Calculated properties

SiBr4 on bare TiO2 anatase (101), coverage 0.86 per nm², reacted: split into SiBr3 (on O and Ti) and Br (on Ti), 1 Br-Si bond opened by ωB97M-V//r2SCAN+rVV10 (remark: not checked against measurements; other products may be lower) => reactive adsorption energy relative to the gas-phase molecule (negative = exothermic) -1.70 eV
butanal adsorbed on α-cristobalite SiO2(101) with 2.4 OSiMe3 and 2.4 OH per nm², coverage 0.61 per nm², reacted: C5H11O (with CH3 from the surface, on Si) by r2SCAN+rVV10 (remark: not checked against measurements; one of several forms of this termination; other products may be lower) => reactive adsorption energy relative to the gas-phase molecule (negative = exothermic) -1.93 eV
CF2 on NH2/H-terminated Si(100)-(2×1), one of each per dimer, with the NH2 groups all on one side of the dimer row, coverage 0.85 per nm², reacted: CHF2 (with H from the surface, on N) by r2SCAN+rVV10 (remark: not checked against measurements; other products may be lower) => reactive adsorption energy relative to the gas-phase molecule (negative = exothermic) -2.93 eV
ZrCp(NMe2)3 adsorbed on β-Si3N4(0001) with 6.0 OH and 6.0 NH per nm², coverage 0.67 per nm², reacted: ZrC11H24N3 (with H from the surface, on O) by RPBE-D3//r2SCAN+rVV10 (remark: not checked against measurements; the surface is metastable, as it has a lower form; other products may be lower) => reactive adsorption energy relative to the gas-phase molecule (negative = exothermic) -1.38 eV
HBr adsorbed on bare Ir(111), coverage 0.98 per nm², reacted: split into Br (on Ir) and H (on Ir), 1 Br-H bond opened by vdW-DF2 (remark: the same calculation in r2SCAN+rVV10 missed its lab check; other products may be lower) => reactive adsorption energy relative to the gas-phase molecule (negative = exothermic) -1.29 eV
SiF4 adsorbed on the clean m-ZrO2(-111) surface, coverage 0.75 per nm², reacted: split into SiF3 (on O and Zr) and F (on Zr), 1 Si-F bond opened by HSE06-D3//r2SCAN+rVV10 (remark: not checked against measurements; other products may be lower) => reactive adsorption energy relative to the gas-phase molecule (negative = exothermic) -2.23 eV
HCl adsorption on the bare tetragonal-phase SrTiO3(001) slab, TiO2 termination, coverage 0.83 per nm², reacted: split into Cl (on Ti) and H (on O), 1 Cl-H bond opened by RPBE-D3//r2SCAN+rVV10 (remark: not checked against measurements; the real surface's reconstruction is left out; other products may be lower) => reactive adsorption energy relative to the gas-phase molecule (negative = exothermic) -1.82 eV
Ge(100)-(2×1) with one H on each dimer atom and adsorbed ClF3, coverage 0.78 per nm², reacted: split into FCl (on H) and 2 × F (on Ge), 2 Cl-F bonds opened by RPBE-D3//r2SCAN+rVV10 (remark: not checked against measurements; other products may be lower) => reactive adsorption energy relative to the gas-phase molecule (negative = exothermic) -4.87 eV
clean alpha-phase Al2O3(0001) substrate after CF2 adsorption, coverage 0.73 per nm², reacted: split into CF (on Al and O) and F (on Al), 1 C-F bond opened by RPBE-D3//r2SCAN+rVV10 (remark: not checked against measurements; other products may be lower) => reactive adsorption energy relative to the gas-phase molecule (negative = exothermic) -2.48 eV
CF2 on the (111) face of fluorinated bixbyite Y2O3 with 3.1 bridging F/nm², coverage 0.52 per nm², reacted: split into CF (on O and Y) and F (on Y), 1 C-F bond opened by HSE06-D3//r2SCAN+rVV10 (remark: not checked against measurements; other products may be lower) => reactive adsorption energy relative to the gas-phase molecule (negative = exothermic) -3.28 eV
atomic O adsorbed on hydroxylated rutile SnO2(110), with 4.7 terminal OH and 4.7 bridging OH per nm², coverage 0.78 per nm², reacted: O2H (with OH from the surface, on Sn) by ωB97M-V//r2SCAN+rVV10 (remark: not checked against measurements; depends on the slab's thickness; other products may be lower) => reactive adsorption energy relative to the gas-phase molecule (negative = exothermic) -1.82 eV
N2O(ads) on clean Mo(110), coverage 0.89 per nm², reacted: split into N2 (on Mo) and O (on Mo), 1 N-O bond opened by rev-vdW-DF2 (remark: the same calculation in r2SCAN+rVV10 missed its lab check; other products may be lower) => reactive adsorption energy relative to the gas-phase molecule (negative = exothermic) -6.04 eV
Si(nPr)(OMe)3 adsorbed on bare α-MoO3(010), coverage 0.77 per nm², reacted: split into SiC3H9O3 (on Mo and O) and C3H7O (with O from the surface, unbound), 1 Si-C bond opened by ωB97M-V//r2SCAN+rVV10 (remark: not checked against measurements; other products may be lower) => reactive adsorption energy relative to the gas-phase molecule (negative = exothermic) -1.40 eV
Zr(NEtMe)4 adsorbed on amorphous InGaZnO4 with 6.9 OH per nm², coverage 0.43 per nm², reacted: ZrC12H33N4 (with H from the surface, on Ga and O) by ωB97M-V//r2SCAN+rVV10 (remark: not checked against measurements; one small patch, and a learned potential made the glass; the surface is metastable, as it has a lower form; other products may be lower) => reactive adsorption energy relative to the gas-phase molecule (negative = exothermic) -3.95 eV
H2S adsorbed on hydroxylated wurtzite ZnO(10-10), with 3.0 terminal OH, 3.0 bridging OH and 3.0 H2O per nm², coverage 0.75 per nm², reacted: split into SH (on Zn) and H (on O), 1 S-H bond opened by RPBE-D3//r2SCAN+rVV10 (remark: not checked against measurements; other products may be lower) => reactive adsorption energy relative to the gas-phase molecule (negative = exothermic) -0.55 eV
HF adsorbed on hydroxylated MgO(111), with 13.1 bridging OH per nm², coverage 1.09 per nm², reacted: split into F (on Mg) and OH2 (with OH from the surface, unbound), 1 F-H bond opened by r2SCAN+rVV10 (remark: not checked against measurements; other products may be lower) => reactive adsorption energy relative to the gas-phase molecule (negative = exothermic) -1.55 eV
AlMe2Cl adsorbed on bare C54-TiSi2(001), coverage 0.64 per nm², reacted: its Cl on 1 Ti, 2 of its C on 1 Ti, its Al on 2 Si and 2 Ti, 2 of its H on 1 Ti, inserted into a surface bond, and in the surface 2 Si-Si and 2 Si-Ti bonds opened and 1 Si-Ti and 1 Si-Si bonds formed by rev-vdW-DF2 (remark: not checked against measurements; the thin slab distorts; counts from the monomer, though the vapour can be largely dimers; the surface is metastable, as it has a lower form; other products may be lower) => reactive adsorption energy relative to the gas-phase molecule (negative = exothermic) -2.18 eV
NF3 adsorbed at the bare (10-10) facet of AlN, coverage 1.08 per nm², reacted: split into N (on N) and 3 × F (on Al), 3 F-N bonds opened by rev-vdW-DF2//r2SCAN+rVV10 (remark: not checked against measurements; other products may be lower) => reactive adsorption energy relative to the gas-phase molecule (negative = exothermic) -10.17 eV
C2H4(ads) on clean Ta(110), coverage 0.81 per nm², reacted: split into C2H2 (on Ta) and 2 × H (on Ta), 2 C-H bonds opened by rev-vdW-DF2 (remark: the same calculation in r2SCAN+rVV10 missed its lab check; other products may be lower) => reactive adsorption energy relative to the gas-phase molecule (negative = exothermic) -3.95 eV
SiH4/a-HfO2, clean amorphous surface, coverage 0.84 per nm², reacted: split into SiH3 (on O) and H (on Hf), 1 Si-H bond opened by rev-vdW-DF2//r2SCAN+rVV10 (remark: not checked against measurements; one small patch, and a learned potential made the glass; other products may be lower) => reactive adsorption energy relative to the gas-phase molecule (negative = exothermic) -1.25 eV
TiCl4 adsorbate on a clean bixbyite In2O3(111) slab, coverage 0.56 per nm², reacted: split into TiCl3 (on In and O) and Cl (on In), 1 Ti-Cl bond opened by ωB97M-V//r2SCAN+rVV10 (remark: not checked against measurements; other products may be lower) => reactive adsorption energy relative to the gas-phase molecule (negative = exothermic) -3.35 eV
Ru(EtCp)2 adsorbed on bare RuAl(110), coverage 1.00 per nm², reacted: split into RuC14H17 (on Al and Ru) and H (on Ru), 2 Ru-C and 1 C-H bonds opened by r2SCAN+rVV10 (remark: this method missed its lab check; other products may be lower) => reactive adsorption energy relative to the gas-phase molecule (negative = exothermic) -2.38 eV
trisilylamine adsorbed on bare Si0.5Ge0.5(100), with buckled dimers (p(2×2)), coverage 0.82 per nm², reacted: split into SiH3 (on Ge) and Si2NH6 (on Si), 1 Si-N bond opened by ωB97M-V//r2SCAN+rVV10 (remark: the same calculation in r2SCAN+rVV10 missed its lab check; one random arrangement of the alloy; other products may be lower) => reactive adsorption energy relative to the gas-phase molecule (negative = exothermic) -2.29 eV
SiCl4 adsorbed on bare zinc-blende ZnS(110), coverage 0.82 per nm², reacted: split into SiCl3 (on S and Zn) and Cl (on Zn), 1 Si-Cl bond opened by rev-vdW-DF2//r2SCAN+rVV10 (remark: the same calculation in r2SCAN+rVV10 missed its lab check; other products may be lower) => reactive adsorption energy relative to the gas-phase molecule (negative = exothermic) -0.55 eV
SiH2Cl2 adsorbed on bare GaN(10-10), coverage 1.01 per nm², reacted: split into SiH2Cl (on Ga and N) and Cl (on Ga), 1 Si-Cl bond opened by rev-vdW-DF2//r2SCAN+rVV10 (remark: not checked against measurements; other products may be lower) => reactive adsorption energy relative to the gas-phase molecule (negative = exothermic) -2.95 eV
HF adsorbed at the bare (110) facet of RuO2, coverage 0.85 per nm², reacted: split into F (on Ru) and H (on O), 1 F-H bond opened by vdW-DF2 (remark: the same calculation in r2SCAN+rVV10 missed its lab check) => reactive adsorption energy relative to the gas-phase molecule (negative = exothermic) -1.55 eV
GeCl4 adsorbed on Ru(0001), with a quarter layer of O in hcp hollows (2×2), coverage 0.99 per nm², reacted: split into GeCl2 (on O and Ru) and 2 × Cl (on Ru), 2 Ge-Cl bonds opened by r2SCAN+rVV10 (remark: not checked against measurements; other products may be lower) => reactive adsorption energy relative to the gas-phase molecule (negative = exothermic) -3.42 eV
HCOOH precursor or reactant on an unpassivated β-Ga2O3(010) surface, coverage 0.73 per nm², reacted: split into CHO2 (on Ga) and H (on O), 1 O-H bond opened by HSE06-D3//r2SCAN+rVV10 (remark: the surface is metastable, as it has a lower form; other products may be lower) => reactive adsorption energy relative to the gas-phase molecule (negative = exothermic) -3.25 eV
Si2Cl6(ads) on clean Cu(111), coverage 1.14 per nm², reacted: split into Si2Cl5 (on Cu) and Cl (on Cu), 1 Si-Cl bond opened by vdW-DF2 (remark: the same calculation in r2SCAN+rVV10 missed its lab check; other products may be lower) => reactive adsorption energy relative to the gas-phase molecule (negative = exothermic) -0.82 eV
AlH3(NMe3) adsorbed on bare NiSi(010), in the setting Pnma, whose b is the shortest axis, coverage 0.89 per nm², reacted: split into AlC3H11N (on Ni and Si) and H (on Si), 1 Al-H bond opened by vdW-DF2 (remark: not checked against measurements; the thin slab distorts; the surface is metastable, as it has a lower form; other products may be lower) => reactive adsorption energy relative to the gas-phase molecule (negative = exothermic) -1.67 eV